Simulation summary

DFT-r2SCAN predicts that pyrochlore Hg$_{2}$Ni$_{2}$SF$_{6}$ has an energy of formation of -1.77 eV/atom.
r2SCAN+D4 predicts that triclinic C$_{7}$H$_{5}$N$_{3}$S$_{2}$ in P1 has a theoretical band gap of 3.30 eV.
DFT-r2SCAN predicts that trigonal CaFe$_{2}$Cl$_{6}$ in P-31m (remark: the magnetic order is undecided) has a largest atomic moment of 3.54 μB, a magnetisation of 0.00 T and a lead of parallel spins over the best other order of -1 meV per magnetic atom.
DFT-r2SCAN predicts that trigonal BaGeTeO$_{6}$ in P312 has an energy of formation of -1.96 eV/atom.